Crystal  Case  Method  Remark  Bader effective charge of K, positive for electron loss [e]  Total spin moment M_tot [Bohr magnetons]
excess K atom in non-crystalline HfSiO4  charge +1, mean over cells' lowest sites  r2SCAN  a learned potential made the glass  0.91  0.0